Relaxed structures from a DFT study of the Ga vacancy at the Ga core of the Lomer edge dislocation in GaAs (F-43m)

They can include metastable forms and reference structures, such as a clean host or a free molecule. Learned potentials proposed many of the starting structures, and made any amorphous part.

The defect in the dipole's cell (As280Ga279, charge +1), relaxed in r2SCAN:
559
Lattice="19.9079 -20.1493 -2.0116 19.9108 20.1493 1.9971 0 0 16.0337" pbc="T T T"
Ga 12.512 -6.544 -0.133
Ga 19.958 -18.01 -0.015
As 22.059 -16.58 -0.018
As 18.079 -16.518 -0.017
Ga 24.429 -12.285 -0.012
Ga 20.431 -12.25 -0.013
Ga 16.527 -12.131 -0.015
Ga 12.624 -11.986 -0.017
As 26.506 -10.881 -0.012
As 18.519 -10.753 -0.014
As 22.446 -10.814 -0.014
As 10.611 -10.681 -0.017
As 14.615 -10.663 -0.021
Ga 8.6 -6.696 0.005
Ga 16.453 -6.551 -0.026
Ga 20.335 -6.469 -0.018
Ga 24.358 -6.465 -0.015
Ga 28.46 -6.375 -0.014
Ga 32.588 -6.374 -0.015
As 6.745 -5.204 0.014
As 10.457 -5.177 0.033
As 14.458 -5.178 -0.016
As 18.308 -5.026 -0.018
As 22.288 -5.025 -0.014
As 26.341 -4.976 -0.014
As 34.706 -4.974 -0.016
As 30.525 -4.856 -0.014
Ga 5.601 -0.839 -0.003
Ga 15.667 -0.821 -0.005
Ga 1.571 -0.747 -0.005
Ga 19.677 -0.745 -0.012
Ga 23.717 -0.703 -0.014
Ga 37.342 -0.702 -0.019
Ga 27.815 -0.627 -0.017
Ga 33.241 -0.625 -0.019
Ga 11.859 -1.131 0.121
Ga 9.474 -1.289 0.213
Ga 14.56 -9.27 1.948
As 12.543 -7.916 1.907
As 19.557 -19.405 1.992
Ga 18.288 -15.096 1.987
Ga 22.261 -15.148 1.986
As 20.329 -13.678 1.987
As 24.353 -13.749 1.985
As 16.47 -13.518 1.983
Ga 18.502 -9.353 1.985
Ga 22.438 -9.365 1.988
Ga 26.491 -9.389 1.991
Ga 30.524 -9.394 1.991
Ga 10.615 -9.34 1.984
As 8.614 -8.023 2.006
As 16.544 -7.917 1.981
As 20.447 -7.896 1.987
As 24.449 -7.927 1.989
As 28.505 -7.872 1.991
Ga 6.84 -3.86 2.04
Ga 14.376 -3.853 2.02
Ga 18.148 -3.625 1.995
Ga 22.118 -3.597 1.992
Ga 26.213 -3.521 1.99
Ga 34.837 -3.52 1.988
Ga 30.525 -3.361 1.989
As 5.123 -2.21 2.005
As 16.101 -2.207 2
As 20.037 -2.149 1.992
As 24.049 -2.122 1.99
As 37.001 -2.119 1.985
As 28.219 -2.028 1.988
As 32.832 -2.027 1.986
Ga 8.22 1.87 1.989
Ga 13.049 1.936 2.025
Ga 4.073 2.082 1.995
Ga 17.176 2.094 1.995
Ga 21.189 2.139 1.991
Ga 25.128 2.196 1.989
Ga 35.929 2.199 1.982
Ga 28.794 2.672 1.985
Ga 32.261 2.673 1.984
As 10.625 3.109 2.004
As 6.269 3.436 1.988
As 14.997 3.478 2.006
As 19.094 3.579 1.992
As 23.066 3.629 1.991
As 26.77 3.922 1.986
As 34.284 3.923 1.982
As 30.527 4.269 1.984
Ga 8.6 7.728 2.002
Ga 12.635 7.728 2.002
Ga 16.714 7.87 1.998
Ga 20.708 7.898 1.994
Ga 24.604 8.004 1.988
Ga 28.51 8.16 1.985
As 10.617 9.25 2
As 14.635 9.27 1.999
As 18.696 9.338 1.996
As 22.619 9.394 1.993
As 26.511 9.471 1.985
Ga 24.648 13.587 1.982
Ga 16.779 13.684 1.994
Ga 20.792 13.677 1.989
As 18.847 15.127 1.992
As 22.813 15.125 1.988
Ga 10.584 -4.004 2.138
As 12.428 -2.511 2.052
As 8.767 -2.488 2.189
Ga 19.948 -18.002 3.997
As 22.042 -16.563 3.997
As 18.071 -16.511 3.993
Ga 20.431 -12.251 3.991
Ga 24.43 -12.289 3.992
Ga 16.52 -12.12 3.973
Ga 12.631 -11.984 3.989
As 26.505 -10.881 3.995
As 18.52 -10.75 3.989
As 22.447 -10.816 3.991
As 10.618 -10.678 3.988
As 14.609 -10.642 3.956
Ga 8.626 -6.688 4.016
Ga 12.596 -6.68 3.984
Ga 16.494 -6.567 3.999
Ga 20.361 -6.479 3.996
Ga 24.371 -6.469 3.995
Ga 28.465 -6.375 3.995
Ga 32.583 -6.375 3.994
As 6.724 -5.234 4.025
As 14.499 -5.228 4.008
As 18.348 -5.038 3.997
As 22.31 -5.03 3.996
As 26.351 -4.976 3.994
As 34.697 -4.975 3.993
As 30.524 -4.855 3.994
Ga 5.555 -0.818 4.012
Ga 15.683 -0.816 4.007
Ga 1.542 -0.743 4.006
Ga 19.691 -0.745 3.999
Ga 23.725 -0.704 3.995
Ga 37.327 -0.702 3.99
Ga 27.818 -0.627 3.993
Ga 33.234 -0.626 3.99
As 13.491 0.545 4.018
As 7.745 0.551 4.029
As 3.681 0.696 4.009
As 17.557 0.698 4.002
As 21.584 0.742 3.997
As 25.621 0.809 3.994
As 35.433 0.812 3.987
As 29.283 1.336 3.99
As 31.77 1.337 3.989
Ga 10.617 4.644 4.008
Ga 6.415 4.897 3.996
Ga 14.834 4.921 4.01
Ga 18.885 5.005 3.998
Ga 22.852 5.047 3.994
Ga 26.68 5.295 3.99
Ga 34.371 5.298 3.984
Ga 30.527 5.569 3.988
As 8.583 6.218 4.003
As 12.653 6.22 4.005
As 16.799 6.417 4.004
As 20.816 6.473 3.997
As 24.667 6.624 3.991
As 28.516 6.827 3.988
As 32.535 6.83 3.984
Ga 14.647 10.762 4.002
Ga 18.696 10.785 3.999
Ga 22.622 10.791 3.993
Ga 26.517 10.811 3.991
As 16.687 12.224 3.999
As 24.579 12.224 3.994
As 12.633 12.278 4.002
As 20.684 12.254 3.995
Ga 22.988 16.524 4.002
Ga 19.021 16.554 4
As 21.103 18.002 3.998
As 10.61 -5.381 4.078
Ga 9.415 -1.179 4.136
Ga 11.844 -1.215 4.053
As 19.556 -19.403 6.002
Ga 18.284 -15.088 5.993
Ga 22.256 -15.143 6.005
As 20.325 -13.671 6.001
As 24.342 -13.734 6.007
As 16.467 -13.506 5.984
Ga 18.526 -9.364 6
Ga 22.452 -9.371 5.999
Ga 26.496 -9.39 6
Ga 30.524 -9.395 6
Ga 10.616 -9.345 5.997
Ga 14.624 -9.343 5.991
As 8.603 -8.035 6.009
As 12.623 -8.028 5.981
As 16.572 -7.937 6.001
As 20.466 -7.904 6
As 24.458 -7.93 6
As 28.508 -7.873 5.999
Ga 6.84 -3.867 6.027
Ga 14.39 -3.868 6.015
Ga 18.159 -3.628 6.002
Ga 22.127 -3.599 6
Ga 26.218 -3.522 5.999
Ga 34.832 -3.521 5.997
Ga 30.525 -3.362 5.998
As 12.445 -2.515 6.034
As 5.122 -2.215 6.01
As 16.109 -2.215 6.004
As 20.046 -2.15 6.002
As 24.054 -2.121 6
As 36.995 -2.119 5.995
As 28.221 -2.027 5.998
As 32.829 -2.026 5.996
Ga 8.186 1.942 6.021
Ga 13.051 1.925 6.019
Ga 4.053 2.104 6.012
Ga 17.18 2.103 6.006
Ga 21.191 2.143 6.001
Ga 25.128 2.197 5.998
Ga 35.924 2.201 5.991
Ga 28.793 2.674 5.994
Ga 32.26 2.675 5.992
As 10.617 3.12 6.014
As 6.237 3.479 6.019
As 14.994 3.476 6.014
As 19.099 3.586 6.005
As 23.068 3.633 6
As 26.769 3.922 5.994
As 34.283 3.925 5.989
As 30.526 4.27 5.992
Ga 8.598 7.727 6.007
Ga 12.634 7.728 6.008
Ga 16.712 7.868 6.009
Ga 20.706 7.898 6.001
Ga 24.598 8 5.996
Ga 28.512 8.165 5.988
As 10.615 9.249 6.008
As 14.633 9.27 6.007
As 18.693 9.338 6.005
As 22.616 9.395 5.998
As 26.505 9.466 5.995
Ga 24.64 13.577 6.01
Ga 16.768 13.682 6.005
Ga 20.776 13.672 6.004
As 18.829 15.122 6.003
As 22.79 15.11 6.003
Ga 10.618 -4.026 6.062
As 8.789 -2.518 6.07
Ga 19.952 -18.002 8.007
As 22.053 -16.571 8.012
As 18.074 -16.507 8.002
Ga 24.431 -12.281 8.012
Ga 20.436 -12.249 8.008
Ga 16.541 -12.146 8
Ga 12.637 -11.994 7.997
As 26.508 -10.879 8.008
As 18.525 -10.754 8.008
As 22.449 -10.812 8.009
As 10.617 -10.702 7.989
As 14.636 -10.683 7.999
Ga 8.644 -6.695 8.013
Ga 12.593 -6.69 7.988
Ga 16.491 -6.568 8.007
Ga 20.362 -6.479 8.004
Ga 24.372 -6.469 8.004
Ga 28.466 -6.375 8.004
Ga 32.584 -6.375 8.003
As 10.617 -5.374 8.036
As 6.736 -5.241 8.017
As 14.495 -5.231 8.013
As 18.347 -5.041 8.005
As 22.311 -5.03 8.005
As 26.351 -4.976 8.003
As 34.698 -4.975 8.002
As 30.525 -4.854 8.002
Ga 9.414 -1.217 8.029
Ga 11.842 -1.23 8.027
Ga 5.551 -0.816 8.006
Ga 15.68 -0.822 8.007
Ga 1.539 -0.743 8.014
Ga 19.69 -0.744 8.006
Ga 23.725 -0.703 8.004
Ga 37.325 -0.7 7.999
Ga 27.818 -0.625 8.002
Ga 33.234 -0.624 8
As 7.752 0.534 8.017
As 13.484 0.535 8.019
As 3.677 0.697 8.014
As 17.552 0.696 8.008
As 21.583 0.743 8.006
As 25.62 0.811 8.004
As 35.432 0.815 7.998
As 29.283 1.338 7.999
As 31.77 1.339 7.998
Ga 10.616 4.653 8.01
Ga 6.404 4.923 8.019
Ga 14.827 4.913 8.02
Ga 18.884 5.009 8.011
Ga 22.85 5.048 8.006
Ga 26.679 5.296 7.997
Ga 34.376 5.298 7.992
Ga 30.528 5.572 7.994
As 8.581 6.225 8.016
As 12.652 6.223 8.015
As 16.794 6.413 8.016
As 20.815 6.477 8.009
As 24.666 6.625 8.002
As 28.515 6.828 7.991
As 32.54 6.828 7.988
Ga 14.644 10.76 8.011
Ga 18.69 10.782 8.01
Ga 22.612 10.782 8.008
Ga 26.513 10.8 8.006
As 16.682 12.221 8.009
As 20.675 12.247 8.007
As 24.565 12.206 8.01
As 12.632 12.277 8.01
Ga 22.98 16.523 8.007
Ga 19.014 16.552 8.008
As 21.095 18.001 8.007
As 19.572 -19.409 10.013
Ga 18.289 -15.094 10.011
Ga 22.261 -15.143 10.014
As 20.329 -13.675 10.011
As 24.352 -13.742 10.016
As 16.472 -13.516 10.011
Ga 10.621 -9.365 9.988
Ga 18.516 -9.357 10.013
Ga 22.445 -9.363 10.013
Ga 26.495 -9.387 10.012
Ga 30.525 -9.393 10.011
Ga 14.615 -9.335 10.005
As 8.628 -8.041 10.006
As 12.609 -8.033 9.984
As 16.56 -7.93 10.015
As 20.456 -7.897 10.013
As 24.454 -7.926 10.011
As 28.508 -7.871 10.009
Ga 6.814 -3.871 10.014
Ga 14.383 -3.868 10.02
Ga 18.148 -3.625 10.007
Ga 22.119 -3.597 10.008
Ga 26.214 -3.521 10.007
Ga 34.837 -3.519 10.005
Ga 30.526 -3.36 10.006
As 8.802 -2.579 9.994
As 12.414 -2.546 10.009
As 5.114 -2.211 10.006
As 16.098 -2.212 10.011
As 20.036 -2.149 10.01
As 24.049 -2.121 10.009
As 37 -2.119 10.004
As 28.219 -2.027 10.007
As 32.832 -2.026 10.005
Ga 8.197 1.938 9.997
Ga 13.033 1.906 10.021
Ga 4.062 2.087 10.025
Ga 17.17 2.095 10.014
Ga 21.186 2.141 10.012
Ga 25.127 2.199 10.008
Ga 35.927 2.204 10.002
Ga 28.794 2.677 10.003
Ga 32.261 2.678 10.001
As 10.613 3.121 10.018
As 6.244 3.471 10.028
As 14.98 3.462 10.027
As 19.09 3.581 10.015
As 23.065 3.631 10.011
As 26.769 3.926 10.004
As 34.284 3.929 10.001
As 30.527 4.275 10.001
Ga 8.6 7.731 10.019
Ga 12.634 7.73 10.018
Ga 16.713 7.872 10.017
Ga 20.706 7.9 10.015
Ga 24.599 7.999 10.009
Ga 28.509 8.154 9.998
As 10.617 9.252 10.018
As 14.634 9.271 10.017
As 18.695 9.34 10.016
As 22.617 9.394 10.015
As 26.506 9.46 10.011
Ga 24.648 13.577 10.013
Ga 16.769 13.682 10.014
Ga 20.778 13.67 10.012
As 18.83 15.121 10.012
As 22.793 15.107 10.009
Ga 10.629 -4.127 10.097
Ga 9.481 -1.013 11.667
Ga 12.471 -6.638 11.943
Ga 19.958 -18.004 12.015
As 22.057 -16.571 12.015
As 18.078 -16.513 12.013
Ga 24.431 -12.283 12.017
Ga 20.433 -12.249 12.015
Ga 16.53 -12.134 12.016
Ga 12.625 -11.982 12.014
As 26.508 -10.88 12.015
As 18.522 -10.754 12.015
As 22.447 -10.814 12.015
As 10.613 -10.674 12.016
As 14.622 -10.667 12.019
Ga 8.786 -6.649 11.964
Ga 16.459 -6.556 12.019
Ga 20.34 -6.47 12.018
Ga 24.361 -6.465 12.015
Ga 28.462 -6.374 12.014
Ga 32.59 -6.374 12.013
As 6.816 -5.264 11.99
As 14.435 -5.249 12.004
As 18.314 -5.03 12.016
As 22.292 -5.025 12.015
As 26.344 -4.975 12.012
As 34.71 -4.974 12.01
As 30.526 -4.855 12.009
Ga 11.854 -1.276 12.009
Ga 5.566 -0.85 12.016
Ga 15.653 -0.815 12.007
Ga 1.563 -0.743 12.023
Ga 19.67 -0.745 12.014
Ga 23.714 -0.702 12.012
Ga 37.34 -0.7 12.008
Ga 27.814 -0.625 12.01
Ga 33.241 -0.623 12.008
As 7.722 0.541 12.041
As 13.462 0.521 12.043
As 3.703 0.679 12.036
As 17.535 0.691 12.021
As 21.57 0.737 12.016
As 25.614 0.809 12.013
As 35.441 0.812 12.006
As 29.284 1.336 12.007
As 31.772 1.338 12.005
Ga 10.616 4.652 12.023
Ga 6.415 4.91 12.036
Ga 14.83 4.919 12.021
Ga 18.884 5.008 12.017
Ga 22.851 5.048 12.015
Ga 26.681 5.298 12.01
Ga 34.373 5.302 12.006
Ga 30.528 5.572 12.006
As 8.584 6.223 12.025
As 12.652 6.222 12.023
As 16.796 6.415 12.02
As 20.815 6.474 12.017
As 24.667 6.624 12.014
As 28.517 6.829 12.008
As 32.536 6.833 12.007
Ga 14.648 10.763 12.021
Ga 18.699 10.786 12.021
Ga 22.627 10.791 12.019
Ga 26.531 10.808 12.015
As 16.689 12.224 12.02
As 24.586 12.216 12.021
As 12.635 12.279 12.02
As 20.688 12.253 12.02
Ga 22.982 16.518 12.011
Ga 19.02 16.553 12.015
As 21.101 18.002 12.017
As 10.626 -5.189 12.225
As 19.577 -19.415 14.013
Ga 18.288 -15.094 14.017
Ga 22.261 -15.144 14.019
As 20.328 -13.676 14.017
As 24.352 -13.744 14.019
As 16.47 -13.517 14.018
Ga 18.511 -9.358 14.018
Ga 22.442 -9.365 14.017
Ga 26.493 -9.388 14.018
Ga 30.525 -9.394 14.018
Ga 10.601 -9.327 14.023
Ga 14.585 -9.305 14.018
As 8.615 -7.984 13.998
As 12.582 -7.975 13.967
As 16.553 -7.929 14.016
As 20.451 -7.898 14.017
As 24.451 -7.927 14.017
As 28.507 -7.872 14.017
Ga 7.199 -3.969 13.992
Ga 14.11 -3.898 13.986
Ga 18.016 -3.621 14.013
Ga 22.066 -3.595 14.016
Ga 26.196 -3.521 14.015
Ga 34.862 -3.521 14.013
Ga 30.527 -3.367 14.014
As 5.444 -2.269 14.024
As 15.876 -2.23 14.011
As 19.942 -2.159 14.017
As 24.013 -2.125 14.016
As 37.05 -2.124 14.011
As 28.21 -2.03 14.014
As 32.848 -2.029 14.012
Ga 8.233 1.911 14.049
Ga 13.044 1.931 14.033
Ga 4.071 2.094 14.033
Ga 17.175 2.101 14.022
Ga 21.187 2.142 14.018
Ga 25.127 2.198 14.016
Ga 35.929 2.202 14.01
Ga 28.795 2.674 14.011
Ga 32.261 2.675 14.01
As 10.627 3.121 14.031
As 6.267 3.45 14.037
As 14.991 3.475 14.025
As 19.094 3.583 14.021
As 23.066 3.631 14.018
As 26.77 3.923 14.013
As 34.285 3.926 14.009
As 30.527 4.271 14.01
Ga 8.601 7.729 14.03
Ga 12.634 7.729 14.027
Ga 16.713 7.87 14.024
Ga 20.708 7.898 14.021
Ga 24.603 8.003 14.018
Ga 28.515 8.163 14.012
As 10.617 9.251 14.026
As 14.635 9.27 14.024
As 18.695 9.337 14.022
As 22.619 9.393 14.02
As 26.51 9.466 14.02
Ga 24.687 13.585 14.029
Ga 16.784 13.685 14.024
Ga 20.805 13.678 14.025
As 18.855 15.125 14.022
As 22.837 15.116 14.022
As 12.032 -2.544 14.097
As 9.682 -3.292 14.656
As 7.799 0.443 16.001
As 13.526 0.576 16.043
As 3.714 0.668 16.02
As 17.546 0.688 16.018
As 21.575 0.737 16.019
As 25.616 0.808 16.018
As 35.442 0.809 16.011
As 29.284 1.334 16.015
As 31.772 1.336 16.013
Ga 10.621 4.649 16.042
Ga 6.413 4.907 16.036
Ga 14.831 4.917 16.033
Ga 18.885 5.008 16.025
Ga 22.852 5.048 16.022
Ga 26.681 5.296 16.017
Ga 34.372 5.299 16.013
Ga 30.526 5.569 16.015
As 8.585 6.22 16.033
As 12.654 6.222 16.032
As 16.797 6.415 16.028
As 20.816 6.474 16.024
As 24.668 6.624 16.02
As 28.516 6.828 16.015
As 32.535 6.829 16.012
Ga 14.647 10.761 16.028
Ga 18.697 10.783 16.025
Ga 22.623 10.787 16.023
Ga 26.543 10.821 16.017
As 16.689 12.222 16.026
As 24.583 12.212 16.023
As 12.635 12.278 16.028
As 20.687 12.25 16.023
Ga 23.165 16.518 16.018
Ga 19.092 16.555 16.023
As 21.232 17.985 16.022
